Computed values

Ti8Ta (I4/mmm), (110) surface, 12.2 Å film
functional: r²SCAN+D3(BJ)
calculated band gap E$_{g}$: 0.00 eV

MgZnMo2O8 (P2)
functional: DFT-PBEsol
calculated maximum gap around the Fermi energy: 2.372 eV
calculated energy of the lowest unoccupied state relative to the highest occupied state: 2.372 eV

rhombohedral YSc$_{2}$AlO$_{6}$ (yttrium scandium aluminum oxide) (R3, #146), Si substituting for Al, 1/4 substitution
functional: HLE17
calculated maximum gap around the Fermi energy: 4.712 eV
calculated energy of the lowest unoccupied state relative to the highest occupied state: 0.000 eV

trigonal ScAl$_{3}$N$_{4}$ (scandium aluminum nitride) (P3m1, #156), Si substituting for Al (site 4 of 6), 1/18 substitution
functional: WC
remark: doubtful: the moment doesn't fit the electron count, so bands are partly filled on this k-mesh
net spin magnetic moment per cell: 0.842 μ_B
maximum spin magnetic moment on a single atom: 0.139 μ_B